DFT results

Q: What does r2SCAN+SOC give for Ti4HfRuC2N4 [C2, No. 5] (remark: doubtful: it includes the strain energy of another functional's geometry)?
A: The energy of mixing from Ti2HfCN2 and Ti2RuCN2 in the Imm2 structure is 48.20 meV/atom.